{"compound": "orthorhombic PdRbCsSe2(010) surface", "space_group": "Imm2", "system": "7.6 Å thin film", "method": "TM", "electron affinity χ [eV]": 2.5}
{"compound": "TiPtS2Se2", "space_group": "Pm", "system": "neutral Li interstitial, 24-atom cell, from the pure elements", "method": "HSE06 hybrid DFT", "remark": "doubtful: it includes the strain energy of another functional's geometry", "ΔE_f [eV]": -1.3}
{"compound": "orthorhombic Bi4Zr3Hf", "space_group": "Pmmn", "method": "HSE06 hybrid DFT", "density of states within about 0.4 eV of the Fermi energy [states/eV per atom]": 0.479}
{"compound": "Pd3Au4Cu", "space_group": "C2/m", "method": "PET-MAD-S 1.6 (machine-learned potential)", "ΔH_f [eV/atom]": -0.1}